{"formula": "the reaction Ru(dmpd)* + H* → Ru* + Hdmpd* on Ru(10-15)", "case": "Hdmpd: 2,4-dimethyl-1,3-pentadiene, dmpd: 2,4-dimethylpentadienyl", "xc": "harmonic transition-state theory on optB88-vdW//rev-vdW-DF2", "remark": "the same calculation in rev-vdW-DF2 missed its lab check on barriers; the saddle is only one stage's, and another may be higher; DFT didn't follow the whole path", "log10 of the forward rate constant in site⁻¹ s⁻¹ at 200 °C and unit coverages": -2.5, "log10 of the forward rate constant in site⁻¹ s⁻¹ at 300 °C and unit coverages": 0.2, "log10 of the forward rate constant in site⁻¹ s⁻¹ at 400 °C and unit coverages": 2.0, "log₁₀(k_−1/s⁻¹), reverse step, per site with θ = 1 for each reacting adsorbate, T = 300 °C": 3.7}
{"formula": "dissociation of adsorbed N2O into adsorbed NO and N on Co(0001)", "xc": "harmonic transition-state theory on optB88-vdW//rev-vdW-DF2", "remark": "the same calculation in rev-vdW-DF2 missed its lab check on barriers", "log₁₀ of the forward rate constant k_f (s⁻¹) at 200 °C": 9.4, "log₁₀ of the forward rate constant k_f (s⁻¹) at 300 °C": 10.0, "log₁₀ of the forward rate constant k_f (s⁻¹) at 400 °C": 10.4, "log₁₀(k_−1/s⁻¹), reverse step, per site with θ = 1 for each reacting adsorbate, T = 300 °C": -5.1, "common logarithm of the reaction probability per molecule striking the surface from the gas at 300 °C": -0.1}
{"formula": "elementary step *AlH(N(CH3)2) → *AlH + *N(CH3)2 on the (110) surface of tungsten", "xc": "harmonic transition-state theory on optB88-vdW//rev-vdW-DF2", "remark": "the same calculation in rev-vdW-DF2 missed its lab check on barriers", "log₁₀ of the forward rate constant k_f (s⁻¹) at 200 °C": 6.7, "log₁₀ of the forward rate constant k_f (s⁻¹) at 300 °C": 7.9, "log₁₀ of the forward rate constant k_f (s⁻¹) at 400 °C": 8.7, "log₁₀(k_−1/s⁻¹), reverse step, per site with θ = 1 for each reacting adsorbate, T = 300 °C": 7.4}
{"formula": "reaction Ti(N(CH3)2)3(Cp)* → Ti(cyclo[CCHCHCHCH])(N(CH3)2)3* + H* on Si-terminated TiSi(210) (axes b < c < a)", "xc": "harmonic transition-state theory on optB88-vdW//rev-vdW-DF2", "remark": "the same calculation in rev-vdW-DF2 missed its lab check on barriers; the barrier may be too low, as DFT didn't follow the whole path", "log₁₀ of the forward rate constant k_f (s⁻¹) at 200 °C": 7.9, "log₁₀ of the forward rate constant k_f (s⁻¹) at 300 °C": 8.7, "log₁₀ of the forward rate constant k_f (s⁻¹) at 400 °C": 9.2, "log₁₀(k_−1/s⁻¹), reverse step, per site with θ = 1 for each reacting adsorbate, T = 300 °C": 0.5, "common logarithm of the reaction probability per molecule striking the surface from the gas at 300 °C": -0.1}